Simulation summary

1. underdense amorphous InGaZnO4 of density 4.75 g/cm³, Zn atom (bonded to 4 O; 2.40 Å from the defect) at interstitial H (charge -1; as a hydroxyl; nearest metals Zn at 2.4 Å, Zn at 2.4 Å, Zn at 2.5 Å, Zn at 2.5 Å and Ga at 2.6 Å): LAK on r2SCAN geometries (remark: such values missed their lab check; a learned potential made the glass; it may ionize in a larger cell; metals trap two of the electrons, and in HSE06 such forms are almost never as stable as charge +1) ⁶⁷Zn NMR quadrupolar coupling parameter C_Q 39.1 MHz